* monoclinic AlO$_2$Sb [C2/m]: TM density of states within about 0.4 eV of the Fermi energy 0.161 states/eV per atom